Calculated properties

| compound | space group | system | method | remark | result |
|---|---|---|---|---|---|
| WTa | - | (100) slab, about 11 Å thick, with aluminum in place of the outermost tungsten | rev-vdW-DF2 | - | density of states within about 0.2 eV of the Fermi level 0.672 states/eV per atom |
| γ''-NbNi3 | I4/mmm | (100) surface, 5.4 Å film | vdW-DF-C09 | - | density of states within about 0.2 eV of the Fermi level 1.142 states/eV per atom |
| GaInNAs | #160 | - | DFT-r2SCAN | - | density of states within about 0.2 eV of the Fermi level 0.263 states/eV per atom |
| L10-ordered GaMn | - | (1 1 0) surface plane, t$_{film}$ = 11.5 Å | DFT-PBEsol | - | density of states within about 0.2 eV of the Fermi level 0.642 states/eV per atom; spin polarisation near the Fermi level -26.16 %; largest spin moment on one atom 3.463 μB |
| SnAuCu | #139 | - | DFT-PBE | - | density of states within about 0.2 eV of the Fermi level 0.296 states/eV per atom |
| NiAl (nickel monoaluminide) | - | (110) slab, about 8 Å thick, with platinum in place of the outermost aluminum | DFT-PBEsol | - | density of states within about 0.2 eV of the Fermi level 0.776 states/eV per atom |
| C54 titanium disilicide | #70 | (0 1 0) surface plane, t$_{film}$ = 10.2 Å | DFT (LDA) | - | density of states within about 0.2 eV of the Fermi level 0.535 states/eV per atom |
| RuMo | #187 | (11$\bar{2}$0) surface plane, t$_{film}$ = 12.3 Å | DFT-PBEsol | - | density of states within about 0.2 eV of the Fermi level 0.904 states/eV per atom |
| AgScGe | - | (10$\bar{1}$0) slab, thickness t ≈ 8 Å (ordered-cell indices), Au substitution at the outermost Ag sites | DFT-PBEsol | - | density of states within about 0.2 eV of the Fermi level 0.512 states/eV per atom |
| CuAl | #166 | (11$\bar{2}$0) surface plane, t$_{film}$ = 5.6 Å | DFT-PBE | - | density of states within about 0.2 eV of the Fermi level 0.405 states/eV per atom |
| β-elemental tin | #141 | - | DFT-PBEsol | - | density of states within about 0.2 eV of the Fermi level 0.503 states/eV per atom; mean Fermi velocity 12.39 10⁵ m/s |
| ZrTiN2 | R-3m | - | DFT (LDA) | - | density of states within about 0.2 eV of the Fermi level 0.397 states/eV per atom; mean Fermi velocity 6.722 10⁵ m/s |
| MoWNb$_{2}$ | #65 | - | DFT-PBEsol | - | density of states within about 0.2 eV of the Fermi level 0.610 states/eV per atom; mean Fermi velocity 6.968 10⁵ m/s; shear modulus (Hill average) 89.14 GPa; Young's modulus (Hill average) 238.2 GPa; Poisson's ratio (Hill average) 0.336; longitudinal speed of sound in a polycrystal 5.527 km/s |
| Nb$_{2}$TaTiC$_{4}$ | #99 | (1 1 0) surface plane, t$_{film}$ = 4.4 Å | DFT-PBEsol | - | density of states within about 0.2 eV of the Fermi level 0.403 states/eV per atom |
| W2Mo5 | R-3m | (0001) surface, 19.0 Å film | DFT-PBE | - | density of states within about 0.2 eV of the Fermi level 0.707 states/eV per atom |
| MnLaSi | #129 | (1 0 0) surface plane, t$_{film}$ = 10.0 Å | AM05 | - | density of states within about 0.2 eV of the Fermi level 0.814 states/eV per atom; spin polarisation near the Fermi level -18.32 %; largest spin moment on one atom 2.001 μB |
| Al$_{3}$Ru$_{2}$ | #139 | (0 0 1) surface plane, t$_{film}$ = 7.2 Å | DFT-PBEsol | doubtful | density of states within about 0.2 eV of the Fermi level 0.226 states/eV per atom |
| Co2NiSi6 | I4/mmm | - | DFT-PBE | - | density of states within about 0.2 eV of the Fermi level 0.244 states/eV per atom |
| Sn$_{2}$Zn$_{2}$Ba | - | (100) slab, about 7 Å thick, with cesium in place of the outermost barium | LDA+SOC | - | density of states within about 0.2 eV of the Fermi level 0.466 states/eV per atom |
| VTiTe$_{4}$ | #10 | two-dimensional structure, 1-layer | PBE+D3(BJ) | - | density of states within about 0.2 eV of the Fermi level 0.558 states/eV per atom; spin polarisation near the Fermi level 30.29 %; largest spin moment on one atom 1.287 μB |
| IrLaSi$_{3}$ | #107 | - | BLYP | - | density of states within about 0.2 eV of the Fermi level 0.325 states/eV per atom |
| Al$_{3}$CoTi$_{2}$ | #99 | (1 1 0) surface plane, t$_{film}$ = 4.1 Å | DFT-PBEsol | - | density of states within about 0.2 eV of the Fermi level 1.181 states/eV per atom |
| AlCuNi | #156 | - | DFT-PBEsol | - | density of states within about 0.2 eV of the Fermi level 0.557 states/eV per atom; mean Fermi velocity 4.757 10⁵ m/s |
| Ti$_{2}$SiGe | #10 | - | BLYP | - | density of states within about 0.2 eV of the Fermi level 0.591 states/eV per atom; mean Fermi velocity 3.290 10⁵ m/s |